gaseous ReS3, name: rhenium trisulfide
functional: binary-encounter-Bethe (BEB) theory on Hartree-Fock orbitals with an ωB97M-V threshold
remark: not checked against measurements; its ionization threshold is unsure; Hartree-Fock's electronic state may differ from DFT's
σ_ion (total, electron impact, 70 eV): 14.3 Å²
σ_ion (total, electron impact, 100 eV): 13.6 Å²
σ_ion (total, electron impact, 200 eV): 10.4 Å²
σ_ion (total, electron impact, 500 eV): 5.92 Å²
σ_ion (total, electron impact, 1000 eV): 3.55 Å²

gaseous TiClBr, name: bromochlorotitanium
functional: binary-encounter-Bethe (BEB) theory on Hartree-Fock orbitals with an ωB97M-V threshold
remark: not checked against measurements; Hartree-Fock's electronic state may differ from DFT's
σ_ion (total, electron impact, 70 eV): 10.7 Å²
σ_ion (total, electron impact, 100 eV): 10.2 Å²
σ_ion (total, electron impact, 200 eV): 7.87 Å²
σ_ion (total, electron impact, 500 eV): 4.55 Å²
σ_ion (total, electron impact, 1000 eV): 2.74 Å²

gaseous SiCl2(OMe2), name: dichloro(dimethyl ether)silicon
functional: binary-encounter-Bethe (BEB) theory on Hartree-Fock orbitals with an ωB97M-V threshold
remark: not checked against measurements
σ_ion (total, electron impact, 70 eV): 16.4 Å²
σ_ion (total, electron impact, 100 eV): 15.8 Å²
σ_ion (total, electron impact, 200 eV): 12.4 Å²
σ_ion (total, electron impact, 500 eV): 7.19 Å²
σ_ion (total, electron impact, 1000 eV): 4.33 Å²

gaseous MoBr2(CO)4, name: dibromotetracarbonylmolybdenum
functional: binary-encounter-Bethe (BEB) theory on Hartree-Fock orbitals with an ωB97M-V threshold
remark: not checked against measurements; Hartree-Fock's electronic state may differ from DFT's
σ_ion (total, electron impact, 70 eV): 21.6 Å²
σ_ion (total, electron impact, 100 eV): 21.4 Å²
σ_ion (total, electron impact, 200 eV): 17.4 Å²
σ_ion (total, electron impact, 500 eV): 10.5 Å²
σ_ion (total, electron impact, 1000 eV): 6.44 Å²

gaseous SH(OMe), name: hydrido(methoxo)sulfur
functional: binary-encounter-Bethe (BEB) theory on Hartree-Fock orbitals with an ωB97M-V threshold
remark: not checked against measurements
σ_ion (total, electron impact, 70 eV): 7.94 Å²
σ_ion (total, electron impact, 100 eV): 7.79 Å²
σ_ion (total, electron impact, 200 eV): 6.24 Å²
σ_ion (total, electron impact, 500 eV): 3.68 Å²
σ_ion (total, electron impact, 1000 eV): 2.24 Å²

gaseous GeMe3(OSiH3), name: trimethyl(siloxy)germane
functional: binary-encounter-Bethe (BEB) theory on Hartree-Fock orbitals with an ωB97M-V threshold
remark: not checked against measurements
σ_ion (total, electron impact, 70 eV): 17.0 Å²
σ_ion (total, electron impact, 100 eV): 16.5 Å²
σ_ion (total, electron impact, 200 eV): 12.9 Å²
σ_ion (total, electron impact, 500 eV): 7.51 Å²
σ_ion (total, electron impact, 1000 eV): 4.53 Å²

gaseous SnOBr2, name: dibromooxotin
functional: binary-encounter-Bethe (BEB) theory on Hartree-Fock orbitals with an ωB97M-V threshold
remark: not checked against measurements
σ_ion (total, electron impact, 70 eV): 12.1 Å²
σ_ion (total, electron impact, 100 eV): 11.6 Å²
σ_ion (total, electron impact, 200 eV): 8.94 Å²
σ_ion (total, electron impact, 500 eV): 5.13 Å²
σ_ion (total, electron impact, 1000 eV): 3.08 Å²

gaseous CFBrI2, name: bromofluorodiiodomethane
functional: binary-encounter-Bethe (BEB) theory on Hartree-Fock orbitals with an ωB97M-V threshold
remark: not checked against measurements
σ_ion (total, electron impact, 70 eV): 15.8 Å²
σ_ion (total, electron impact, 100 eV): 14.9 Å²
σ_ion (total, electron impact, 200 eV): 11.3 Å²
σ_ion (total, electron impact, 500 eV): 6.46 Å²
σ_ion (total, electron impact, 1000 eV): 3.87 Å²